Computed values

crystal & space group & system & theory & remark & result \\
\hline
MgMo2Si2 & P4/mbm & neutral Mg antisite on the Mo site (Mg_Mo), 30-atom cell & r²SCAN & - & density of states within about 0.4 eV of the Fermi level 0.238 states/eV per atom \\
ScTe3 & P21/m & - & rev-vdW-DF2 & doubtful & density of states within about 0.4 eV of the Fermi level 0.295 states/eV per atom \\
Pt7Zn2 & P-31m & - & r²SCAN & - & density of states within about 0.4 eV of the Fermi level 0.675 states/eV per atom; shear modulus (Hill average) 73.11 GPa; Young's modulus (Hill average) 199.1 GPa; elastic constant C11 362.4 GPa; elastic constant C12 176.9 GPa; elastic constant C13 181.2 GPa \\
Nb3Zr3GeSi2 & P-62m & - & HSE & - & density of states within about 0.4 eV of the Fermi level 0.466 states/eV per atom \\
Sc3Cu4Sn2 & P31m & neutral Sn antisite on the Sc site (Sn_Sc), 27-atom cell & OFR2 & - & density of states within about 0.4 eV of the Fermi level 0.530 states/eV per atom \\
TaMo3S7Te & P3m1 & Sb dopant on a S site (Sb_S) (site 1 of 7), 1 in 28 & optB88-vdW & - & density of states within about 0.4 eV of the Fermi level 0.203 states/eV per atom \\
Ca5Sb3 & P6_3/mcm & - & HSE12s & - & density of states within about 0.4 eV of the Fermi level 0.234 states/eV per atom \\
La3Ru2 & R-3c & neutral La vacancy (V_La), 30-atom cell & r²SCAN & - & density of states within about 0.4 eV of the Fermi level 0.664 states/eV per atom \\
YZr2Zn & P4mm & neutral Zr vacancy (V_Zr) (next to 1 Y, 4 Zn and 8 Zr), 32-atom cell & r²SCAN+SOC & - & density of states within about 0.4 eV of the Fermi level 0.956 states/eV per atom \\
CaMgIn & Pnma & - & GGA-PBEsol & - & density of states within about 0.4 eV of the Fermi level 0.610 states/eV per atom \\
Mn2Rh3Sb & P-3m1 & - & r²SCAN & - & density of states within about 0.4 eV of the Fermi level 0.308 states/eV per atom; spin polarisation near the Fermi level 42.41 %; largest spin moment on one atom 3.982 μB \\
YTaGe & P4/nmm & Ga dopant on a Ge site (Ga_Ge), 1 in 8 & r²SCAN+SOC & - & density of states within about 0.4 eV of the Fermi level 0.699 states/eV per atom \\